Computed values

According to HSE06 hybrid DFT, Br₂ITl (space group No. 194) has a computed direct gap Eg,dir of 2.870 eV, a C11 of 9.39 GPa, a C12 of 7.22 GPa, a C13 of 9.67 GPa, a C33 of 20.17 GPa and a C44 of 0.22 GPa.